formula & symmetry & functional & V/N [Å³ per atom] \\
\hline
Yb$_{3}$PtN (ytterbium platinum nitride) & Pm-3m & r²SCAN+rVV10 & 20 \\
ErAl$_{3}$C$_{3}$ (erbium aluminum carbide) & P6$_{3}$/mmc & DFT (r2SCAN) & 12 \\